{"compound": "Co2NiSi6(10-10) slab", "space_group": "P-3m1", "system": "6.6 Å film", "method": "PBE", "vacuum work function [eV]": 4.83}
{"compound": "GaAl5SbAs5", "space_group": "Pm", "method": "PBE", "electron effective mass m* [m0]": 0.12}
{"compound": "Pb2CdS2Se(10-10) slab", "space_group": "P-3m1", "system": "3.6 Å film", "method": "PW91", "calculated lowest direct band-gap energy E_dir [eV]": 0.890}
{"compound": "Cu2Zn(1 0 0) slab", "space_group": "C2/m", "system": "11.8 Å film", "method": "PBE", "N(E) within ~0.2 eV of EF [states/eV per atom]": 0.311}
{"compound": "TiPtSi(1 1 0) slab", "space_group": "F-43m", "system": "10.4 Å film", "method": "PBE", "calculated band-gap energy [eV]": 0.15}
{"compound": "L12 MgAg3(1 1 1) slab", "space_group": "Pm-3m", "system": "4.7 Å film", "method": "EAM (force field)", "specific surface energy [J m⁻²]": 0.74}
{"compound": "LaCoSi", "space_group": "P4/nmm", "method": "SevenNet-0 (machine-learned potential)", "formation energy from the elements [eV per atom]": -0.71}
{"compound": "MgCdTe2", "space_group": "P3m1", "system": "(11-20) surface, 6.9 Å film", "method": "HSE06@PBE", "calculated lowest direct band-gap energy E_dir [eV]": 2.917}